According to HSE06+SOC, holes in YScO3 (yttrium scandate) (space group R-3) has a maximum S²σ/τ at room temperature of 41 ×10¹⁰ W/(m K² s), a maximum S²σ/τ at 600 K of 45 ×10¹⁰ W/(m K² s) and a maximum S²σ/τ at 900 K of 45 ×10¹⁰ W/(m K² s).
According to HSE06+SOC, free carriers (electrons) in ScPdLaSe3 (space group P21/m) has a maximum S²σ/τ at room temperature of 4.5 ×10¹⁰ W/(m K² s), a maximum S²σ/τ at 600 K of 11 ×10¹⁰ W/(m K² s) and a maximum S²σ/τ at 900 K of 18 ×10¹⁰ W/(m K² s).
According to r2SCAN+SOC, holes in beta-quartz beryllium fluoride (remark: The holes are so heavy that they may hop rather than move in bands, which the calculation assumes) has a maximum S²σ/τ at room temperature of 20 ×10¹⁰ W/(m K² s), a maximum S²σ/τ at 600 K of 21 ×10¹⁰ W/(m K² s) and a maximum S²σ/τ at 900 K of 20 ×10¹⁰ W/(m K² s).
According to HSE06+SOC, holes in Pb2KBr5 (space group I4/mcm) has a maximum S²σ/τ at room temperature of 18 ×10¹⁰ W/(m K² s), a maximum S²σ/τ at 600 K of 29 ×10¹⁰ W/(m K² s) and a maximum S²σ/τ at 900 K of 32 ×10¹⁰ W/(m K² s).